Computed values

When AlN (wurtzite, P63mc) is measured, the electron affinity is 1.9 eV (298 K).
Q: What does HSE06@PBE give for the (11-20) surface of wurtzite AlN [P63mc] (7.8 Å film)?
A: The electron affinity is 2.6 eV.

Q: What does DFT-LDA give for the Ge<sub>4</sub>Si<sub>3</sub>C(11-20) surface [P3m1] (7.5-Å-thick slab)?
A: The electron affinity is 4.7 eV.

Task: estimate the PBE+D3(BJ) result for a freestanding sheet of t-barium tin tetrafluoride (thickness 1 layer).
Answer: electron affinity 1.4 eV

Task: estimate the r2SCAN meta-GGA result for a (110)-cut slab of CdGeAs<sub>2</sub> (approximately 8 Å thick, indexed in the ordered unit cell, with Bi on the outermost As sites).
Answer: electron affinity 4.0 eV